Calculated properties

Formula	Space group	Method	net spin moment [μB per atom]
Zr3BeB5	P-62m	r2SCAN	0.00
Be2 Pd1	P-62m	r2SCAN	0.00